DFT results

harmonic transition-state theory on optB88-vdW//rev-vdW-DF2 predicts that the reaction MoH2Cp2* + H* → MoHCp2* + H2* on Si-terminated tetragonal MoSi2(112) precovered with 7.3 H per nm² (A = 1.65 nm²) (remark: the same calculation in rev-vdW-DF2 missed its lab check on clean surfaces' barriers; the surface itself rearranges; may be too fast, as any rise to the separated fragments isn't counted) has a base-10 logarithm of the per-site forward rate constant in s⁻¹ at 200 °C and unit coverages of 2.0, a base-10 logarithm of the per-site forward rate constant in s⁻¹ at 300 °C and unit coverages of 3.9 and a base-10 logarithm of the per-site forward rate constant in s⁻¹ at 400 °C and unit coverages of 5.2.
RPBE ΔSCF on r²SCAN+rVV10 geometries predicts that an N atom (bonded to 2 C and Hf, and to Rh of the surface; one of 2 alike) of intact adsorbed HfCp(NMe2)3 on clean Rh(111) (1.01 nm⁻² coverage) (remark: its lab check passed, but had no case like this; partly dissociated, with a bond stretched by over 18%) has a BE(N 1s) relative to the Fermi edge with single-line experimental calibration of 398.65 eV.
optB88-vdW//rev-vdW-DF2 predicts that the surface reaction Al(CH2CHCH2)* ⟶ Al* + CH2CHCH2* over aluminum-terminated NiAl (100) (remark: the same calculation in rev-vdW-DF2 missed its lab check; the saddle has no imaginary mode on a rigid slab; the barrier may be too low, as DFT didn't follow the whole path) has an energy barrier for the surface reaction from the adsorbed initial state of 0.25 eV.
optB88-vdW//rev-vdW-DF2 gives the reaction Rh(CH2CHCH2)(CO)2* → Rh(CH2CHCH2)(CO)* + CO* on Si-terminated MnP-type RhSi(011) (axes b < a < c) precovered with 7.6 Cl per nm² (1.58 nm² cell) (remark: the same calculation in rev-vdW-DF2 missed its lab check on clean surfaces' barriers; the layer rearranges into a higher form than its reference, and a lower one may exist) an energy barrier for the surface reaction from the adsorbed initial state of 0.13 eV and an apparent activation energy relative to the gas-phase reactant of -0.94 eV.
rev-vdW-DF2 gives the splitting of surface-bound CH3CH(CH3)OH into surface-bound CH3CH(CH3)O and one H adatom on Ru(0001) with C6H5C2H5 preadsorbed at an areal density of 1.3 nm⁻² (1.59 nm² cell, PhEt: ethylbenzene) (remark: this method missed its lab check on clean surfaces' barriers) an energy barrier for the surface reaction from the adsorbed initial state of 0.57 eV.
HSE06 on r²SCAN geometries predicts that a Zn atom (neighbours O at 1.92, 1.92, 1.97 and 1.99 Å; nearest metal Ga at 3.10 Å; 3.15 Å from the defect) at interstitial H (charge +1; as a hydroxyl; nearest metals Ga at 2.3 Å, In at 2.8 Å, Ga at 3.0 Å, Zn at 3.1 Å and Ga at 3.2 Å) in amorphous In-Ga-Zn-O (In:Ga:Zn = 1:4:1) (remark: such values missed their lab check; a learned potential made the glass; includes a lasting rearrangement of the glass; the sign means little, as η is near 1) has a ⁶⁷Zn NQCC (C_Q) of 13.0 MHz and an asymmetry parameter of the nuclear quadrupole interaction of 0.97.
PBEsol ΔSCF on r²SCAN+rVV10 geometries predicts that a surface Si atom (bonded to 4 Ni and Si, and to N of the adsorbate; 0.1 Å above the adsorbate-free surface's top heavy atom) beside intact adsorbed SiH2(NEt2)2 on clean NiSi(010) surface (indexed in Pnma with b as the shortest axis) (0.44 nm⁻² coverage) (remark: its lab check passed, but had no case like this; the thin slab distorts; the surface is metastable, as it has a lower form) has a BE(Si 2p3/2) relative to the Fermi edge with single-line experimental calibration of 100.28 eV and a Si 2p3/2 binding energy shift relative to the substrate peak of 0.52 eV.
optB88-vdW//rev-vdW-DF2 predicts that the reaction AlH3(N(CH3)3)* → AlH3* + N(CH3)3* on Al/Co-terminated CoAl(110) precovered with 6.6 Cl per nm² (0.91 nm² cell) (remark: the same calculation in rev-vdW-DF2 missed its lab check on clean surfaces' barriers; the clean surface was searched harder than the layer; no saddle was found on the path) has a ΔE_max of the proposed path (covered − clean surface, gas-phase reference) of 0.81 eV.
r²SCAN+rVV10 on rescaled PBEsol geometries predicts that adsorbed atomic I on the (111) surface of Cu (space group Fm-3m) (unreconstructed, with the A step (close-packed, with a square microfacet), on the vicinal (557) surface with terraces 12.4 Å wide, one I per 7.6 Å of step) (remark: this method missed its lab check) has a step-edge binding energy Eb (most favourable terrace site to most favourable step site, positive for attraction to the step) of 0.22 eV, a ΔE_step per unit step length (I, terrace → step) of -29 meV/Å, a dilute-limit Boltzmann estimate of log10(best step site occupancy/best terrace site occupancy) at 25 °C of 3.7, a dilute-limit Boltzmann estimate of log10(best step site occupancy/best terrace site occupancy) at 200 °C of 2.3 and a dilute-limit Boltzmann estimate of log10(best step site occupancy/best terrace site occupancy) at 400 °C of 1.6.
HSE06 on r²SCAN geometries gives S dopant on the Si lattice site at the Shockley partial with 30° between its line and Burgers vector in Si (space group Fd-3m, no. 227) (Burgers vector 1/6⟨112⟩, line along ⟨110⟩, glide plane (111), core structure: glide set, with its core atoms paired along the line, one defect per 15.4 Å of line) (remark: the same calculation in r2SCAN missed its lab check) an Eb to the dislocation (Eb > 0 attractive), EF at midgap, q_core = 0, q_bulk = +1 of 1.07 eV and a defect–dislocation binding energy for q = 0, positive for attraction of 1.42 eV.
HSE06 (partly with r²SCAN force constants) + T-matrix and Boltzmann transport predicts that Au_C in beta-SiC (defects of charge +1 at 1 × 10²⁰ cm⁻³, no scattering by free electrons or holes) (remark: the same calculation in r2SCAN missed its lab check on dopants that give free carriers; the defect's scattering is probably a little low; rough, as its electronic state depends on the k-points; the force constants are rough) has an average phonon-defect scattering rate at 2 THz due to force-constant changes only of 0.25 ns⁻¹, an average phonon-defect scattering rate at 3 THz due to force-constant changes only of 1.7 ns⁻¹, an average phonon-defect scattering rate at 4 THz due to force-constant changes only of 8.1 ns⁻¹, an average phonon-defect scattering rate at 6 THz due to force-constant changes only of 210 ns⁻¹, an average phonon-defect scattering rate at 8 THz due to force-constant changes only of 160 ns⁻¹ and an average phonon-defect scattering rate at 12 THz due to force-constant changes only of 130 ns⁻¹.
r²SCAN ΔSCF on r²SCAN+rVV10 geometries gives an F atom (bonded to Mo; F-Mo 1.82 Å; one of 4 alike) of intact adsorbed MoF6 on fluorinated monoclinic HfO2(-111) surface (18.3 F/nm²) (0.76 nm⁻² coverage) (remark: not checked against measurements; the surface is metastable, as it has a lower form; a bond of the surface opens; less sure, as electrons probably drifted into a level that the hole pulls down) a F 1s binding energy minus that of F bonded to Mo in gaseous MoF6 of -0.05 eV and a final-state contribution to the F 1s core-level shift relative to F bonded to Mo in gas-phase MoF6 of -1.17 eV.